* N dangling bond (backed by three Si) with added H near the interface of Si3N4 on Si(111), 5.1 Å into the amorphous Si3N4 from interface 1: hybrid DFT (HSE06) (remark: one site in one model; a lower structure may be missing; not checked against measurements) binding energy (positive if bound) relative to interstitial H 5.4 Å into the amorphous Si3N4 (Fermi level at the VBM of Si) 1.27 eV, binding energy (positive if bound) relative to interstitial H 5.4 Å into the amorphous Si3N4 (Fermi level at mid-gap of Si) 1.27 eV, binding energy (positive if bound) relative to interstitial H 5.4 Å into the amorphous Si3N4 (Fermi level at the CBM of Si) 0.92 eV